Computed values

Q: What does PBEsol give for tetragonal Nb3Se2S4(121) (P42/n) (remark: perhaps lowered by a distortion)?
A: The E_surf is 0.61 J m⁻².

Task: estimate the r2SCAN+rVV10 result for hexagonal BeSe(11-20) (P63mc).
Answer: E_surf 0.65 J m⁻²

Task: estimate the r²SCAN result for the (01-12) surface of MgCr2O7 (R-3m) (no spin).
Answer: E_surf 0.21 J m⁻²

Q: What does r2SCAN+rVV10 give for orthorhombic LaCu3S3(110) (Pnma)?
A: The E_surf is 0.79 J m⁻².

Task: estimate the r²SCAN result for tetragonal BeZnGe2As4(113) (P-42c).
Answer: E_surf 0.91 J m⁻²

Task: estimate the r2SCAN+rVV10 result for the (010) surface of AgCdGaTe3 (Cm).
Answer: E_surf 0.35 J m⁻²

Q: What does r²SCAN give for monoclinic Gd8CuGa7O24(10-2) (P21/c)?
A: The E_surf is 1.40 J m⁻².

Q: What does r2SCAN+rVV10 give for triclinic Ra(NO3)2(001) (P-1)?
A: The E_surf is 0.26 J m⁻².

Q: What does r²SCAN give for monoclinic Cu2SnS3(010)?
A: The E_surf is 0.44 J m⁻².

Task: estimate the r2SCAN+U result for the (111) surface of Ti2TaO6 (C2/m).
Answer: E_surf 1.09 J m⁻²

Task: estimate the r²SCAN result for rhombohedral PbMg8Si7F48(0001) (R-3).
Answer: E_surf 0.77 J m⁻²

Q: What does r²SCAN give for rhombohedral ScSbO3(0001) (R-3)?
A: The E_surf is 0.02 J m⁻².

Q: What does PBEsol give for orthorhombic Ca2NiSi3(134) (Fddd) (no spin)?
A: The E_surf is 1.21 J m⁻².

Q: What does r²SCAN give for the (201) surface plane of orthorhombic Ca4Ga6O12(O2) (Cmc21)?
A: The E_surf is 1.20 J m⁻².

Q: What does r²SCAN give for hexagonal Sc2Mg3Sn3(0001) (P63/mcm)?
A: The E_surf is 0.81 J m⁻².

Task: estimate the r²SCAN result for tetragonal Cu6GaGe(112) (P4/mmm).
Answer: E_surf 1.13 J m⁻²

Task: estimate the r²SCAN result for monoclinic MgNiIr5CdB2(20-1) (P2/m) (no spin).
Answer: E_surf 2.03 J m⁻²

Task: estimate the r²SCAN result for monoclinic SnTa4O11(100) (P2/c).
Answer: E_surf 0.49 J m⁻²

Task: estimate the r²SCAN result for triclinic Cs2SnTe3(211) (P-1).
Answer: E_surf 0.10 J m⁻²

Q: What does r²SCAN give for tetragonal PtCu(101) (P4/mmm)?
A: The E_surf is 1.64 J m⁻².

Task: estimate the r²SCAN result for orthorhombic Na3VO4(010) (Pmn21).
Answer: E_surf 0.42 J m⁻²

Q: What does r²SCAN give for monoclinic KBiNiO3(12-1) (P21/m) (no spin)?
A: The E_surf is 0.45 J m⁻².

Task: estimate the r²SCAN result for orthorhombic Ca2LaYGa2O8(110) (Pmc21).
Answer: E_surf 1.33 J m⁻²

Q: What does r²SCAN give for trigonal Li2InTe2(01-11) (P-3m1)?
A: The E_surf is 0.23 J m⁻².

Q: What does r²SCAN give for orthorhombic ScFeB2(011) (Pnma)?
A: The E_surf is 2.87 J m⁻².

Q: What does r²SCAN give for rhombohedral Ti3Nb2Ru2(01-12) (R-3m)?
A: The E_surf is 2.65 J m⁻².

Q: What does r2SCAN+rVV10 give for chalcopyrite CuGaS2(102) (I-42d)?
A: The E_surf is 0.77 J m⁻².

Q: What does r²SCAN give for T2-MgAl2C2(0001) (P-3m1)?
A: The E_surf is 1.36 J m⁻².

Task: estimate the r²SCAN result for the (111) surface of Ta3Be2Si (Fd-3m).
Answer: E_surf 2.46 J m⁻²

Task: estimate the r2SCAN+rVV10 result for monoclinic Li2Ca6Mg3ZrS12(131) (C2).
Answer: E_surf 0.60 J m⁻²

Task: estimate the PBEsol result for trigonal Ta7WSi16(0001) (P3121).
Answer: E_surf 2.52 J m⁻²

Task: estimate the r²SCAN result for orthorhombic ScHf2Ge3(230) (Pnma).
Answer: E_surf 1.14 J m⁻²